{"formula": "InGa2BAs4", "sg": "Pm", "xc": "DFT-PBEsol", "Hill-averaged shear modulus G_H [GPa]": 41.69, "E_Hill [GPa]": 105.0, "ν_VRH": 0.259, "estimated Vickers hardness (empirical correlation) [GPa]": 6.295, "longitudinal acoustic velocity (polycrystalline average) [km/s]": 4.847, "shear sound speed (polycrystalline) [km/s]": 2.763}
{"formula": "LaY2TiO", "sg": "P4/mmm", "xc": "DFT-PBEsol", "DOS near E_F (about ±0.2 eV) [states/eV per atom]": 1.180, "Hill-averaged shear modulus G_H [GPa]": 44.06, "E_Hill [GPa]": 111.3, "c11 [GPa]": 127.8, "c12 [GPa]": 69.41, "c13 [GPa]": 45.00}